Calculated properties

- MgLa3Al (#63), (001)-oriented surface, 5.4-Å-thick slab: DFT-PBEsol WF 3.17 eV
- TiNbCo6 (#225), zirconium substituting for titanium, 1/4 substitution: DFT-PBEsol mean density of states in a window of roughly ±0.4 eV centred on EF 1.248 states/eV per atom
- ordered K0.5Li0.5Br (#63), (010)-oriented surface, 21.7-Å-thick slab: DFT-r2SCAN VBM depth below vacuum 6.90 eV
- SrIrZn2 (#166): DFT-PBEsol volume 20.9 Å3/atom
- Y2Pt2Pd4B (#139), neutral hydrogen interstitial defect, 36-site supercell, all Δμ = 0 relative to the elemental phases: PET-MAD-S 1.6 (machine-learned potential) energy of formation 0.60 eV
- MoPd9Ag2 (#123), cadmium substituting for silver, 1/4 substitution: DFT-r2SCAN mean density of states in a window of roughly ±0.4 eV centred on EF 0.888 states/eV per atom
- DyTl3 (#221): DFT-HSE06 (remark: doubtful: the cells may be in different spin or electronic states, so their differences needn't come from the stated change) mean density of states in a window of roughly ±0.4 eV centred on EF 1.060 states/eV per atom, spin polarisation in the vicinity of the Fermi level -61.67 %, maximum local spin moment 4.368 Bohr magnetons
- NaCl-type GaN, beryllium substituting for gallium, 1/27 substitution: DFT-HSE06 (remark: doubtful: it includes the strain energy of another functional's geometry) substitution energy E_sub 0.97 eV